PBEsol run on orthorhombic SnCrO4 (space group Cmmm, orthorhombic) finished: cell length a = 6.500 Å, unit-cell parameter b = 6.535 Å, unit cell dimension c = 3.055 Å, ρ = 6.005 g/cm³, mean distance to the closest neighbouring atom = 1.934 Å
rev-vdW-DF2 run on monoclinic MoZrS4 (space group P2/m, monoclinic), 2 GPa finished: cell length a = 5.633 Å, unit-cell parameter b = 3.373 Å, unit cell dimension c = 5.865 Å, ρ = 4.700 g/cm³, mean distance to the closest neighbouring atom = 2.457 Å, minimum first-shell distance around Mo = 2.442 Å